Computed values

[DFT (r2SCAN)] NbW4 (4 0 -1) surface (C2/m): r²SCAN adsorption energy E_ads of molecularly adsorbed CO2 = -2.15 eV
[DFT (r2SCAN)] LiCu2Sn (11-20) surface (P63/mmc): r²SCAN adsorption energy E_ads of molecularly adsorbed CO2 = -0.72 eV
[DFT (r2SCAN)] KSnAs (P63mc), (10-10) surface: r²SCAN adsorption energy E_ads of molecularly adsorbed CO2 = -0.98 eV
[DFT (r2SCAN)] Sn3S (Pmm2), (010) surface: r²SCAN adsorption energy E_ads of molecularly adsorbed CO2 = -0.16 eV
[DFT (r2SCAN)] Pb6Se5 (1 0 -1) surface (C2/m): r²SCAN adsorption energy E_ads of molecularly adsorbed CO2 = -0.17 eV
[DFT (r2SCAN)] Cu6SnGe (0 0 1) surface (Pmm2): r²SCAN adsorption energy E_ads of molecularly adsorbed CO2 = -0.12 eV
[DFT (r2SCAN)] Ni2Ge (Pnma), (100) surface: r²SCAN adsorption energy E_ads of molecularly adsorbed CO2 = -0.34 eV
[DFT (r2SCAN)] Fe3NiAs4 (1 0 -1) surface (Pm): r²SCAN adsorption energy E_ads of molecularly adsorbed CO2 = -0.18 eV
[DFT (r2SCAN)] Y3Cu4Ge4 (1 2 1) surface (Immm): r²SCAN adsorption energy E_ads of molecularly adsorbed CO2 = -1.60 eV
[DFT (r2SCAN)] Fe3Ir5 (2 2 1) surface (Cmmm): r²SCAN adsorption energy E_ads of molecularly adsorbed CO2 = -0.30 eV
[DFT (r2SCAN)] Ba2MgCu2 (0001) surface (R-3m): r²SCAN adsorption energy E_ads of molecularly adsorbed CO2 = -2.55 eV
[DFT (r2SCAN)] NiPdSi (11-21) surface (P-62m): r²SCAN adsorption energy E_ads of molecularly adsorbed CO2 = -0.25 eV
[DFT (r2SCAN)] Ba3Pd2Bi3 (0 1 0) surface (Cmcm): r²SCAN adsorption energy E_ads of molecularly adsorbed CO2 = -1.37 eV
[DFT (r2SCAN)] TaGa (0 1 0) surface (Cmcm): r²SCAN adsorption energy E_ads of molecularly adsorbed CO2 = -0.14 eV
[DFT (r2SCAN)] ThSnSe (P4/nmm), (001) surface: r²SCAN adsorption energy E_ads of molecularly adsorbed CO2 = -0.41 eV
[DFT (r2SCAN)] ScWB3 (1 3 1) surface (Cmcm): r²SCAN adsorption energy E_ads of molecularly adsorbed CO2 = -2.33 eV